Computed values

NaCl-type neodymium monosulfide (-2% equibiaxial strain in (001)) was studied in PET-OMat-S (machine-learned potential), where its strain energy E<sub>s</sub> equals 14.14 meV/atom and its direction-averaged in-plane stress σ<sub>ip</sub> (positive for tension) equals -5.043 GPa.
Within LDA+U, Cu2ZnSnS4 (space group I-42m) (+2.4% biaxial strain in the (100) plane) is found to have a strain energy E<sub>s</sub> of 5.538 meV/atom and a direction-averaged in-plane stress σ<sub>ip</sub> (positive for tension) of 1.986 GPa.
trigonal MnCoNi (space group No. 156) (+3% equibiaxial strain in (0001)) was studied in PBEsol (remark: doubtful), where its strain energy E<sub>s</sub> equals 29.80 meV/atom.
Ta3VO10 (space group Pm) (+2% uniaxial strain along [100], other dimensions held) was studied in PBE, where its strain energy E<sub>s</sub> equals 3.359 meV/atom and its σ<sub>uniaxial</sub> (tensile > 0) equals 4.001 GPa.
rhombohedral BiSb<sub>3</sub>Se<sub>3</sub>Te<sub>3</sub> (space group No. 160) (+2.4% equibiaxial strain in (001)) was studied in MACE-MPA-0+D3(BJ) (machine-learned potential), where its strain energy E<sub>s</sub> equals 6.174 meV/atom and its direction-averaged in-plane stress σ<sub>ip</sub> (positive for tension) equals 1.373 GPa.
cubic CsO4Cl (space group F-43m) (+3.6% biaxial strain in the (111) plane) was studied in PBE, where its strain energy E<sub>s</sub> equals 1.618 meV/atom and its direction-averaged in-plane stress σ<sub>ip</sub> (positive for tension) equals 0.459 GPa.
Within PBEsol, Sc3In2N5 (space group R-3m) (-0.8% biaxial strain in the (0001) plane) is found to have a strain energy E<sub>s</sub> of 2.294 meV/atom and a direction-averaged in-plane stress σ<sub>ip</sub> (positive for tension) of -3.722 GPa.
Within PBE, orthorhombic Cs<sub>2</sub>LiVO<sub>4</sub> (space group No. 36) (+2% equibiaxial strain in (001)) is found to have a strain energy E<sub>s</sub> of 2.514 meV/atom and a direction-averaged in-plane stress σ<sub>ip</sub> (positive for tension) of 1.071 GPa.